Calculated properties

| crystal | system | functional | remark | result |
|---|---|---|---|---|
| AlN(0001) with every outermost Al atom capped, 75% by NH2 and 25% by NH3 | reaction N-H* + Hf(OiPr)4 → N-Hf(OiPr)3* + iPrOH (Hf(OiPr)4 = tetraisopropoxohafnium), 1.00 nm² of surface per supercell | optB88-vdW//r²SCAN+rVV10 | r2SCAN+rVV10 missed its lab check on barriers; a lower path may exist; crowded by its periodic images; the polar slab has an unscreened field | transition-state energy relative to the adsorbed state 0.96 eV; ETS relative to the separated reactants -0.66 eV |
| β-Si3N4(0001) surface with 6.0 NH2/nm² and 6.0 NH/nm² | reaction N-H* + Ru(EtCp)(dmpd) → N-Ru(EtCp)* + Hdmpd (first ligand exchange; dmpd = 2,4-dimethylpentadienyl), slab model with a 1.50 nm² lateral cell | RPBE//r²SCAN+rVV10 | r2SCAN+rVV10 missed its lab check on barriers | forward reaction barrier from the adsorbed state 2.74 eV; ETS relative to separated reactants 3.04 eV; Eb,rev referenced to the adsorbed products 0.36 eV; overall reaction barrier, maximum energy rise from any state to a subsequent state, including product desorption 3.04 eV |
| bare amorphous HfO2 | ligand transfer O* + NbF5 → O-NbF4* + F*, which hands F to a top Hf atom (originally bonded to 5 O), 1.19 nm² cell | ωB97M-V//r²SCAN+rVV10 | not checked against measurements; a higher saddle may lie on the way; a ligand has nearly transferred in the adsorbed state; one patch of a glass that a learned potential made | intrinsic barrier from the adsorbed state 0.16 eV |
| otherwise H-covered Si0.5Ge0.5(001)-2×1 | reaction Si2H6(g) → SiH3* + SiH3* (dissociative adsorption) at the two atoms of one dimer (bare Si and bare Si), 2.46 nm² cell | rev-vdW-DF2//r²SCAN+rVV10 | r2SCAN+rVV10 missed its lab check on barriers; one random arrangement of the alloy | forward reaction barrier from the adsorbed state 0.44 eV; ETS relative to separated reactants 0.01 eV; ΔE‡_rev 2.41 eV; ΔE‡_overall, largest rise from any state to a subsequent one 0.44 eV |
| silicon (100)-(2×1) with a single hydrogen on each dimer atom | etch step (*Si)SiI3 + I(g) → *Si• + SiI4(g) (I• breaking the last Si-Si back bond; once the site has reacted with 2 HI), periodic surface cell, 1.18 nm² in area | rev-vdW-DF2//r²SCAN+rVV10 | r2SCAN+rVV10 missed its lab check on barriers; a barrierless path may exist; a lower path may exist; its electronic state is in doubt; other bonds change too; semilocal DFT tends to lower or remove radicals' barriers | intrinsic barrier from the adsorbed state 1.02 eV; reverse barrier height referenced to the adsorbed products 1.77 eV |
| methylated amorphous SiO2 (a model of SiOCH), with 2.8 Si-CH3 and 1.4 OH per nm², carrying the product of C-H* + RuO4 → C-(RuO4·H)* | reaction RuO2(OH)(μ-O)* + H2 → RuHO2(μ-O)* + H2O, 1.45 nm² of surface per supercell | ωB97M-V//r²SCAN+rVV10 | not checked against measurements; one patch of a glass that a learned potential made; the slab may have a lower form | transition-state energy relative to the adsorbed state 1.57 eV; ETS relative to the separated reactants 1.49 eV; ΔE_rxn (separated reactants → separated products) -0.34 eV |
| bare TiN(100) | reaction Ru(EtCp)(dmpd) → Ru(EtCp)* + dmpd* (Ru(EtCp)(dmpd) = (2,4-dimethylpentadienyl)(ethylcyclopentadienyl)ruthenium) at a full inhibitor layer of aniline (bound by aniline → C6H6N* + ½ H2; 4.5 per nm²), less one molecule per cell,, 1.78 nm² cell | rev-vdW-DF2//r²SCAN+rVV10 | not checked against measurements; a structure isn't fully relaxed; from a constrained structure, not a true saddle; its electronic state is in doubt; the inhibitors move aside, over an unknown barrier | transition-state energy relative to the adsorbed state 4.42 eV |
| H/Ge(100)-(2×1) at one H per dimer atom | reaction Ge-H* + SnCl4 → Ge-Cl* + SnHCl3, 1.28 nm² of surface per supercell | HSE06-D3(BJ)//r²SCAN+rVV10 | r2SCAN+rVV10 missed its lab check on barriers | transition-state energy relative to the adsorbed state 0.92 eV; ETS relative to the separated reactants 0.28 eV |
| hydroxylated monoclinic ZrO2(001), with 7.5 bridging OH per nm² | reaction O-H* + MoO2Cl2 → O-MoO2Cl* + HCl (first ligand exchange), 1.07 nm² cell | r²SCAN+rVV10 | this method missed its lab check on barriers | forward reaction barrier from the adsorbed state 1.76 eV; ETS relative to separated reactants -0.31 eV; activation energy of the reverse reaction starting from an intermediate 1.46 eV |
| clean (110) facet of rutile-structured TiO2 | etch step *OH + *OH → *O + H2O(g) (H2O forming from OH and a neighbouring OH; once the site has reacted with 2 HF), periodic surface cell, 1.15 nm² in area | RPBE//r²SCAN+rVV10 | not checked against measurements; sensitive to the slab's thickness; the initial surface may have a lower form | energy barrier 1.10 eV; reverse barrier height referenced to the adsorbed products 0.81 eV |
| clean Mo(110) surface | reaction BuPO3H2 → O2P(OH)Bu* + H* (by O-H scission; BuPO3H2 = butylphosphonic acid), 1.12 nm² of surface per supercell | rev-vdW-DF2//r²SCAN+rVV10 | r2SCAN+rVV10 missed its lab check on barriers | transition-state energy relative to the adsorbed state 0.13 eV; ETS relative to the separated reactants -1.63 eV |
| clean W(110) surface | reaction Hf(OtBu)4 → C16H35HfO4* + H* (by C-H scission; Hf(OtBu)4 = tetrakis(tert-butoxo)hafnium) at a full inhibitor layer of 3-hexyne (bound by hexyne → C6H9* + ½ H2; 3.4 per nm²), less one molecule per cell,, 1.48 nm² of surface per supercell | rev-vdW-DF2//r²SCAN+rVV10 | not checked against measurements; an unconfirmed saddle; its electronic state is in doubt | transition-state energy relative to the adsorbed state 1.20 eV |
| 4H-SiC(0001), with one H on each top Si atom | etch step (*C)3SiH + CH3(g) → (*C)3Si• + CH4(g) (CH3• taking H), 0.98 nm² cell | HSE06-D3(BJ)//r²SCAN+rVV10 with a CCSD(T) cluster correction | this method missed its lab check on barriers; on the hexagonally stacked one of this polytype's two terraces; semilocal DFT tends to lower or remove radicals' barriers | ΔE‡ relative to the adsorbed reactants 0.31 eV; TS energy relative to isolated reactants 0.21 eV; reverse activation barrier with respect to the adsorbed final state 0.94 eV; effective barrier (largest energy rise from an earlier to a later state along the pathway, including desorption) 0.31 eV |
| GaF3(01-12) slab at its fivefold-coordinated site | ligand transfer F* + AlCl(CH3)2 → CH3* + AlFCl(CH3), which hands CH3 to a top Ga atom (originally bonded to 5 F), periodic surface cell, 2.01 nm² in area | HSE06-D3(BJ)//r²SCAN+rVV10 | r2SCAN+rVV10 missed its lab check on barriers | intrinsic barrier from the adsorbed state 0.46 eV; transition state energy with respect to the separated reactants -1.75 eV; reverse barrier height referenced to the adsorbed products 0.77 eV; overall activation energy with desorption included, taken as the largest climb from any state to a later one 2.16 eV |